First-principles data

Formula & Space group & Theory & Result \\
\hline
Ba$_{3}$U$_{2}$VS$_{9}$ & P$\bar{3}$m1 & r2SCAN+rVV10 & largest sphere-integrated spin magnetic moment 1.95 μB \\
YCu$_{2}$O$_{4}$ & C2/c & r²SCAN & largest sphere-integrated spin magnetic moment 0.57 μB; average spin splitting within 1 eV below the valence band maximum 0.036 eV; average spin splitting within 1 eV above the conduction band minimum 0.063 eV; altermagnetic stabilisation energy, min E$_{other}$ − min E$_{AM}$ 2.3 meV per magnetic atom \\